DFT results

According to rev-vdW-DF2, SiH₂OCH₃ on the Si-terminated (101̄2) surface of TaSi₂ (remark: this method missed its lab check; the surface itself rearranges) has an energy of formation from CH₄(g), H₂O(g), SiH₄(g) and H₂(g) of -0.88 eV.

According to ωB97X-D3(BJ), the pre-reactive complex for MoCl₅ + Si(OH)(NH₂)₃ → Mo(OSi(NH₂)₃)Cl₄ + HCl (gas phase) (doublet; second reactant: a molecular model of a silanol on nitride; surface modeled: silicon nitride) has a hydrogen–chlorine distance for the bond that the reaction forms of 2.49 Å and a MBO(H–Cl) for the bond formed during the reaction of 0.00.